Computed values

A Ga atom (bonded to 4 O at 1.80 to 1.90 Å) in a-InGaZnO4 (cooling rate 3 K/ps) (undefected host, quenched structure no. 2) was studied in HSE06 on r²SCAN geometries (remark: such values missed their lab check; a learned potential made the glass), where its C_Q(⁷¹Ga) equals -15.8 MHz.

The reaction Ru(dmbd)(CO)3 → Ru(dmbd)(CO)2* + CO (Ru(dmbd)(CO)3 = tricarbonyl(2,3-dimethylbutadiene)ruthenium) at a full inhibitor layer of bis(dimethylamino)dimethylsilane (bound by SiMe2(NMe2)2 + H* → SiC4H12N* + C2H7N; 0.7 per nm²) on SiOCH model surface of methylated a-SiO2 (2.8 Si-CH3/nm², 1.4 OH/nm²) (1.45 nm² supercell) was studied in ωB97M-V//r²SCAN+rVV10 (remark: not checked against measurements; a spectator ligand has slipped on or left its metal; one patch of a glass that a learned potential made; the slab may have a lower form), where its overall reaction energy, separated reactants to separated products equals 2.01 eV.

A surface Al atom (bonded to 4 O, and to Cl of the adsorbate; 1.0 Å below the adsorbate-free surface's top heavy atom) beside reacted TiCl4 (split into Cl3Ti (on Al and O) and Cl (on Al)) on bare, unpassivated amorphous Al2O3 (at a coverage of 0.90/nm²) was studied in PBEsol ΔSCF on r²SCAN+rVV10 geometries (remark: its lab check passed, but had no case like this; one small patch, and a learned potential made the glass; other products may be lower), where its EB(Al 2p3/2) − EB(substrate Al 2p3/2) equals 0.36 eV.

Within transition-state theory on r²SCAN+rVV10, the reaction O-H* + Ru(tmm)(CO)3 → O-Ru(CO)3(tmm·H)* (Ru(tmm)(CO)3 = tricarbonyl(trimethylenemethane)ruthenium) at a full inhibitor layer of butylphosphonic acid (bound by BuPO3H2 + OH* → PC4H10O3* + H2O; 3.3 per nm²), less one molecule per cell, on amorphous HfO2 surface with an OH density of 6.7 nm⁻² (surface cell area 1.19 nm², p = 10 Pa) (remark: not checked against measurements; a product has no bond to the surface, and might desorb; from a constrained structure, not a true saddle; one patch of a glass that a learned potential made; the true top may be higher; with estimated vibrations) is found to have a log10(k_rev/s⁻¹) at 250 °C of 4.7.

Within DFT-r2SCAN, migration of the In(Zn)–Vac(Zn) pair in wurtzite zinc oxide (P6_3mc) (path: the lowest for long-range travel within one plane, charge -1) (remark: not checked against measurements) is found to have an activation energy for migration of 1.19 eV.

Within DFT-r2SCAN, an O atom (bonded to 3 In and 1 Ga; to 2 In and 1 Ga without the defect; 3.64 Å from the defect) at interstitial H (charge +1; as a hydroxyl; nearest metals Zn at 2.4 Å, In at 2.6 Å, In at 2.7 Å, Zn at 2.8 Å and Ga at 2.9 Å) in In-Ga-Zn oxide (amorphous, 2:2:1 metal atomic ratio) (remark: not checked against measurements; a learned potential made the glass; without the cell's charged background, about 0.2 eV higher per unit of positive charge; with the core hole its sign may differ) is found to have an O 1s XPS binding energy shift (initial-state approximation) referenced to the mean of all O sites in the defect-free film of 0.20 eV and an initial-state oxygen 1s core-electron binding energy minus that of the same atom without the defect of 0.40 eV.

The reaction H2Se(g) → SeH* + H* (dissociative adsorption) at two bonded surface atoms (bare Si and bare Si) on otherwise H-covered Si(110) (1.25 nm² cell) was studied in rev-vdW-DF2//r²SCAN+rVV10 (remark: not checked against measurements), where its precursor-state adsorption energy before reaction (negative = bound) equals -0.78 eV and its energy of the product relative to the separated reactants equals -2.63 eV.

Within transition-state theory on optB88-vdW//r²SCAN+rVV10, (diisopropylamino)silane adsorbed on Ru (0001), bare (surface cell area 1.01 nm², p = 10 Pa) (remark: not checked against measurements; a lower, reacted state exists) is found to have a log10 θeq of the intact molecule at 250 °C, neglecting reactions of -4.7.

An O atom (bonded to 2 In and 1 Ga; 1.81 Å from the defect) at interstitial H (charge +1; as a hydroxyl; nearest metals Ga at 2.5 Å, In at 2.5 Å, In at 2.5 Å, Zn at 2.7 Å and In at 3.3 Å) in amorphous In-Ga-Zn oxide (In:Ga:Zn = 4:1:1) was studied in LAK on r²SCAN geometries (remark: such values missed their lab check; a learned potential made the glass), where its NQCC C_Q for ¹⁷O equals 2.16 MHz.

The H(i) defect in w-aluminum nitride (total magnetic moment 0 μB for q = +1 and 1 μB for q = 0, metastable configuration at q = +1) was studied in HISS (remark: one charge is never the lowest (negative U); one vibration describes it poorly; such values missed their lab check), where its electron–phonon coupling strength (Huang–Rhys factor) in charge state +1, from the geometry of charge state 0 equals 18, its effective phonon frequency ħΩ for charge state +1 in the +1/0 configuration coordinate diagram equals 238 meV and its effective phonon frequency ħΩ for charge state 0 in the +1/0 configuration coordinate diagram equals 73 meV.